| Formula | Case | Method | Remark | Shortest W-Mo distance [Å] | Bader charge of the W solute [e] | Expansion normal to the boundary, relative to the clean one [Å] |
|---|---|---|---|---|---|---|
| W at the Σ = 9 (114)[1-10] symmetric tilt grain boundary in bcc Mo | substitutional solute on the Mo site, 2.37 atoms nm⁻² | r2SCAN meta-GGA | the solute's site lies off the boundary plane | 2.69 | -0.13 | 0.01 |